[r²SCAN+rVV10] a 6-atom W cluster on bare rutile TiO2(110), lowest flat-lying form (remark: depends on the slab's thickness; the flat form isn't level): shortest W-W distance in the cluster = 2.38 Å, nearest-neighbor distance to a surface O atom = 1.95 Å, total Bader charge of the cluster = 3.29 e, net spin magnetization of the cluster by Hirshfeld partitioning = 0.1 Bohr magnetons, adhesion energy from a single-point free-cluster reference at the supported geometry (positive if bound) = 13.16 eV
[HSE06] 2H-tungsten disulfide (space group #194), point defect H_i, overall spin moment 0 μB when the defect charge is +1, 1 μB when it is 0, metastable arrangement when it is +1 (remark: one vibration describes it poorly; such barriers missed their lab check, and real ones can be far lower): hole capture barrier Eb (classical, CCD, initial charge state q = 0) = 0.20 eV
[binary-encounter-Bethe (BEB) theory on G0W0 levels//ωB97X-D3(BJ)] gaseous Mo(PF3)2, name: bis(trifluorophosphine)molybdenum (remark: not checked against measurements; a ground state's spin is unsure): maximum total electron ionization cross section σ_max = 19.3 Å², electron energy at which the ionization cross section peaks = 91 eV
[r²SCAN] amorphous InZnO_x (In/Zn = 1/5), O atom (bonded to 4 Zn; 3.46 Å from the defect) at an O vacancy (charge +2; the missing O was bonded to 4 Zn; nearest metals Zn at 2.0 Å, Zn at 2.1 Å, Zn at 2.3 Å, Zn at 2.5 Å and Zn at 3.3 Å) (remark: such values missed their lab check; a learned potential made the glass; includes a lasting rearrangement of the glass): ¹⁷O quadrupole coupling constant (C_Q) = -2.94 MHz, EFG asymmetry parameter η = 0.05
[r²SCAN+rVV10] diamond(111), with one H on each top C atom, after adsorbing 18.3 O per nm², 0.88 nm² supercell: mean q_Bader(O) for added O bonded to 1 C and 1 H = -1.16 e, mean C–O bond length for added O bonded to 1 C and 1 H = 1.417 Å, O–H bond length averaged over added O with 1 C and 1 H neighbours = 0.993 Å
[PBEsol] single layer SnSiS2 of SnS type (upper: Si and S, lower: Sn and S), PE phase, fixed FE cell (remark: not checked against measurements; the gap closes away from the polar form, so it's sensitive to the k-mesh): total energy with respect to the polar structure = 453.90 meV per 4-atom cell
[binary-encounter-Bethe (BEB) theory on G0W0 levels//ωB97X-D3(BJ)] gaseous AlMe2(NCO), name: (isocyanato)dimethylaluminium (remark: this method missed its lab check): maximum total electron ionization cross section σ_max = 13.9 Å²
[transition-state theory with Eckart tunneling on PW6B95-D3(BJ)//ωB97X-D3(BJ)] metathesis reaction NbI5 + SiH(CH3)3 → NbHI4 + SiI(CH3)3 in the gas phase (remark: not checked against measurements): log10(k∞/cm³ molecule⁻¹ s⁻¹) at 100 °C = -19.8, log10(k∞/cm³ molecule⁻¹ s⁻¹) at 200 °C = -18.9, log10(k∞/cm³ molecule⁻¹ s⁻¹) at 300 °C = -18.3, log10(k∞/cm³ molecule⁻¹ s⁻¹) at 400 °C = -17.9
[PBEsol] Ti-site co-substituted BaTiO3 perovskite (1 Zn + 2 Nb, 8-f.u. cell), lowest-energy configuration found, relaxed at zero stress, space group Cm, pseudocubic axes a ≤ b ≤ c, single domain, clamped, 0 K (remark: the same calculation in r2SCAN+rVV10 missed its lab check; the cell is polar, so this may be a frozen ferroelectric's response): relative permittivity εr in the a direction from the D–E chord between ±1 MV/cm = 104, P(1 MV/cm) − P(0) along a in the stiffer sense = 6.75 μC/cm², energy storage density (ESD) at 1 MV/cm in the stiffer of the ±a directions = 2.96 J/cm³, dielectric polarisation induced along a by a 1 MV cm⁻¹ field in the higher-permittivity sense = 11.47 μC/cm², stored energy density ∫E dP from 0 to 1 MV/cm along a, in the softer sense = 5.20 J/cm³
[HSE06 on r²SCAN geometries] a-InGaZnO (In:Ga:Zn = 4:1:1), O atom (bonded to 2 In and 1 Ga; 3.20 Å from the defect) at an O vacancy with one H 3.5 Å away (charge -1; as H on metal; the missing O was bonded to 2 In and 1 Ga; the metals nearest to the vacant site are In at 1.7 Å, In at 1.8 Å, In at 2.1 Å, In at 3.0 Å and In at 3.6 Å) (remark: such values missed their lab check; a learned potential made the glass; it may ionize in a larger cell; metals trap two of the electrons, and in HSE06 such forms are almost never as stable as charge +1): ¹⁷O quadrupole coupling constant (C_Q) = 4.80 MHz
[ωB97M-V/SMD//B3LYP-D4] the aqueous oxidation of the Si-C bond of Si(OSiH3)(OH)2-CH3 (a cluster model of a low-k organosilicate) by H2SO5, 3 further explicit waters, etchant at 1 mol/L, its parts already together, multistep oxidation (remark: this method missed its lab check; probably too high, as this functional overestimates saddles with a long O-O bond): gas-phase electronic component of the free-energy barrier at 25 °C = 84.7 kJ mol⁻¹, continuum solvation component of the Gibbs free energy barrier at 25 °C = 21.7 kJ mol⁻¹, ZPE contribution to ΔG‡ at 25 °C = -2.4 kJ mol⁻¹, thermal enthalpy part of the Gibbs energy barrier at 25 °C = -0.2 kJ mol⁻¹, entropy term (-TΔS) of the free energy barrier at 25 °C = 53.1 kJ mol⁻¹
[optB88-vdW//rev-vdW-DF2] the reaction Al(C2H5)Cl* → Al(C2H5)* + Cl* on Al-terminated D023-ZrAl3(110) (remark: the same calculation in rev-vdW-DF2 missed its lab check): reaction barrier measured from the adsorbed reactant = 0.13 eV
[PW6B95-D3(BJ)//ωB97X-D3(BJ)] the gas-phase protolysis SiH2I2 + CH3CH(CH3)OH → SiH2IOCH(CH3)2 + HI: ΔrH(298 K) = -26.3 kJ mol⁻¹
[r²SCAN+rVV10] clean rutile-type GeO2(110), etch step CHF3(g) → CHF2 (on 1 O) + F (on 1 Ge) (CHF3 breaking its C-F bond), cell area 1.07 nm² (remark: sensitive to the slab's thickness; charges from the smooth valence density): q_Bader(reacting Ge) at the TS = 2.59 e, q_Bader(reacting O) at the TS = -1.25 e, q_Bader(reacting C) at the TS = 1.58 e, q_Bader(reacting F) at the TS = -0.72 e
[LC-ωPBE-D3(BJ)/SMD//B3LYP-D4 with no outer waters] aqueous conversion of [VO2(C2H5NO2)2(H2O)]⁺ (trigonal bipyramidal, singlet, ligand bound by 2 carboxyl O, protonated at amine N ×2) to [VO(C2H5NO2)2(OH)2(H2O)]⁺ (octahedral, singlet, ligand bound by 2 carboxyl O, protonated at amine N ×2), balanced by liquid water; ligand, in any protonation state: glycinate (remark: not checked against measurements): Gibbs energy change under standard-state conditions at 25 °C = 15.4 kJ mol⁻¹
[r²SCAN] amorphous GaZnO_x (Ga/Zn = 5/1), O atom (bonded to 2 Ga and 1 Zn; 3.39 Å from the defect) at an O vacancy (charge 0; the missing O was bonded to 3 Ga; nearest metals Ga at 1.5 Å, Ga at 1.7 Å, Ga at 2.4 Å, Ga at 3.1 Å and Ga at 3.4 Å) (remark: not checked against measurements; a learned potential made the glass; with the core hole its sign may differ): initial-state O 1s core-level binding energy shift relative to the O average in the defect-free film = -0.14 eV, initial-state O 1s core-level shift (CLS) from the same atom's binding energy in the pristine structure = 0.05 eV
[binary-encounter-Bethe (BEB) theory on G0W0 levels//ωB97X-D3(BJ)] gaseous Cr(CO)4(NCMe), name: (acetonitrile)tetracarbonylchromium (remark: not checked against measurements): maximum total electron ionization cross section σ_max = 24.2 Å², electron energy at which the ionization cross section peaks = 88 eV
[RPBE] molybdenum interfacial diffusion at the coincidence-lattice interface of Rh(111) against Al-terminated Al2O3(0001) in its α phase, 3:1 coincidence cell, rotation angle 30°, Al2O3 strained by -2.2% and -2.2% (remark: the same calculation in r2SCAN missed its lab check; an idealized interface; the cell's two interfaces act on each other across the thin layer): Em(Mo_Rh–V_Rh) along [-101] = 1.79 eV, Em(Mo_Rh–V_Rh) along [1-21] = 1.79 eV
[rev-vdW-DF2//r²SCAN+rVV10] Cl-covered Au(100) at a coverage of 17.8 Cl atoms/nm², starting from the clean surface, reaction 1/2 Cl2(g) → Cl(surface), 1.34 nm² supercell (remark: r2SCAN+rVV10 missed its lab check; a lower structure may exist; a rebuilt layer, which a real surface needn't reach): integral reaction energy at this coverage, averaged from zero coverage = -0.69 eV, average ΔE of reaction over the coverage range from 11.9 per nm² to the present coverage = -0.39 eV
[HSE06] interstitial O near the interface of SiO2 on Si(001), 0.4 Å into the Si from interface 1, bonded to 2 Si at charge +2, bonded to 2 Si at charge -2 (remark: one site in one model; includes a wider rearrangement of the stack; the defect moves or rebonds away from this site; its depth differs with its charge; this method missed its lab check): U_eff = E(q+1) + E(q−1) − 2E(q) at q = +1 = -2.49 eV
[HSE06] monoclinic gallium(III) oxide, point defect S_O, charge +3, spin 1/2, on the O site with 3 Ga at a mean 1.91 Å, about C1 symmetry, nucleus: O with 3 Ga at 1.86 to 1.98 Å, 2.7 Å from the atom with the most spin (remark: this charge is never the stable one): net p-electron spin within the atom's projector augmented-wave sphere = 0.060 electrons
[RPBE] one adsorbed Re atom on an Ni(111) substrate (remark: the same calculation in r2SCAN+rVV10 missed its lab check on barriers; functionals disagree on its spin): Ea for hopping along the fast-diffusion direction = 0.078 eV
[DD-r²SCAN] 2H-aluminum nitride, Li_Al-Hf_Al associate, energetically preferred configuration in each charge state (remark: not checked against measurements): algebraically smallest eigenvalue of Pij, the elastic dipole tensor, in the +1 charge state with EF at the valence-band edge (positive if the crystal expands) = 13.2 eV, elastic dipole tensor, middle principal component, q = +1, EF at VBM, positive if the defect expands the lattice = 15.6 eV, largest principal elastic dipole component, q = +1, Fermi level referenced to and set at the VBM (positive sign for lattice dilation) = 17.2 eV
[r²SCAN] an extra Rh atom in amorphous Sc2O3, charge +1, mean over cells (remark: a learned potential made the glass): Bader charge of Rh at the highest-energy point of the migration path = 0.48 e, net spin moment at the transition state of migration = 0.0 Bohr magnetons, minimum Rh–neighbour separation at the saddle point of the migration path = 2.04 Å, saddle-point strain energy of the amorphous network during migration = 2.24 eV